Formula  Functional  Remark  Thermochemical reaction threshold ΔE(0 K) [eV]
gas-phase dissociative electron attachment e⁻ + Te(SiMe3)Cl → Te(SiMe3) + Cl⁻  PBE0-D3(BJ)//ωB97X-D3(BJ)  not checked against measurements  -0.89
gas-phase dissociative ionization e⁻ + Si(allyl)F3 → Si(allyl)F2 + F⁺ + 2 e⁻  r2SCAN-D4//ωB97X-D3(BJ)  not checked against measurements  24.07